First-principles data

Calculations on Ru3Ti2P2 (R3m, rhombohedral) with PBEsol (remark: without LO-TO splitting) yield a top zone-centre optical mode of 329 cm^-1. With r2SCAN, we obtain for A15 Ti3Ir (Pm-3n) (remark: without LO-TO splitting) a top zone-centre optical mode of 323 cm^-1.